Computed values

With HSE06, we obtain for YRu2Ga2C [P4/mmm] a formation energy per atom of -0.54 eV/atom.